Formula	Symmetry	Method	Result
GeP	Cmc21	r2SCAN+rVV10	mean Bader atomic volume of germanium 17.4 Å³; mean Bader atomic volume of phosphorus 26.6 Å³
Ba2Sr6PdAu	Fm-3m	r²SCAN	mean Bader atomic volume of barium 57.5 Å³; mean Bader atomic volume of strontium 38.4 Å³; mean Bader atomic volume of palladium 61.3 Å³; mean Bader atomic volume of gold 61.7 Å³
Zr<sub>6</sub>CoAu<sub>2</sub> intermetallic	No. 189	r²SCAN	mean Bader atomic volume of zirconium 17.5 Å³; mean Bader atomic volume of cobalt 20.4 Å³; mean Bader atomic volume of gold 28.3 Å³
Rh<sub>2</sub>TiAl intermetallic	No. 225	r²SCAN	mean Bader atomic volume of rhodium 20.4 Å³; mean Bader atomic volume of titanium 8.9 Å³; mean Bader atomic volume of aluminum 6.3 Å³
Mg14GaSi	Amm2	r²SCAN	mean Bader atomic volume of magnesium 14.1 Å³; mean Bader atomic volume of gallium 43.9 Å³; mean Bader atomic volume of silicon 46.7 Å³
scandium platinum phosphide ScPtP	No. 189	r²SCAN	mean Bader atomic volume of scandium 10.1 Å³; mean Bader atomic volume of platinum 20.3 Å³; mean Bader atomic volume of phosphorus 17.3 Å³
Ni(UO2)2(PO4)2·12H2O	P-1	r2SCAN+U+rVV10	mean Bader atomic volume of nickel 9.0 Å³; mean Bader atomic volume of uranium 14.9 Å³; mean Bader atomic volume of hydrogen 1.8 Å³; mean Bader atomic volume of phosphorus 2.8 Å³; mean Bader atomic volume of oxygen 17.3 Å³
lizardite-1T (H<sub>4</sub>Mg<sub>3</sub>O<sub>9</sub>Si<sub>2</sub>)	-	r2SCAN+rVV10	mean Bader atomic volume of magnesium 4.5 Å³; mean Bader atomic volume of hydrogen 2.7 Å³; mean Bader atomic volume of silicon 2.8 Å³; mean Bader atomic volume of oxygen 16.0 Å³
YbMn2Sb2	P-3m1	r2SCAN+rVV10	mean Bader atomic volume of ytterbium 17.8 Å³; mean Bader atomic volume of manganese 16.5 Å³; mean Bader atomic volume of antimony 37.4 Å³
Co2Zn3Si	Fd-3m	r²SCAN	mean Bader atomic volume of cobalt 12.0 Å³; mean Bader atomic volume of zinc 12.8 Å³; mean Bader atomic volume of silicon 11.1 Å³
MoS<sub>4</sub>Se<sub>4</sub>W<sub>3</sub>	No. 156	r2SCAN+rVV10	mean Bader atomic volume of tungsten 13.6 Å³; mean Bader atomic volume of molybdenum 12.7 Å³; mean Bader atomic volume of selenium 23.1 Å³; mean Bader atomic volume of sulfur 21.5 Å³
LaNiRh intermetallic	No. 187	r²SCAN	mean Bader atomic volume of lanthanum 21.2 Å³; mean Bader atomic volume of nickel 16.9 Å³; mean Bader atomic volume of rhodium 22.6 Å³
SrSe4Br6	P-1	r2SCAN+rVV10	mean Bader atomic volume of strontium 19.9 Å³; mean Bader atomic volume of selenium 23.4 Å³; mean Bader atomic volume of bromine 38.0 Å³
YCu<sub>8</sub>In<sub>3</sub> intermetallic	No. 160	r²SCAN	mean Bader atomic volume of yttrium 14.3 Å³; mean Bader atomic volume of copper 13.8 Å³; mean Bader atomic volume of indium 18.8 Å³
ScZrIn intermetallic	No. 194	r²SCAN	mean Bader atomic volume of scandium 13.0 Å³; mean Bader atomic volume of zirconium 22.0 Å³; mean Bader atomic volume of indium 33.2 Å³
MoCoZn intermetallic	No. 107	r²SCAN	mean Bader atomic volume of molybdenum 14.9 Å³; mean Bader atomic volume of cobalt 12.1 Å³; mean Bader atomic volume of zinc 12.7 Å³